Calculated properties

ScCu2AlO4 (No. 164) by SevenNet-l3i5+D3(BJ) (machine-learned potential) -> bulk modulus 156 GPa
Mo2Se3Te (P3m1), +1.5% biaxial strain in the (0001) plane by r²SCAN -> hole mass (harmonic mean over directions) 0.923 m_e
YScIn2N4 (No. 74), ordered, space group Imma, 62% unlike pairs by PBEsol (remark: doubtful: the gap is so narrow that the bands may be inverted) -> mean electron mass 0.10 m_e
LaNdH6 (No. 166), ε_biax = -0.75% in the (0001) plane by LDA -> strain normal to the (0001) plane 0.247 %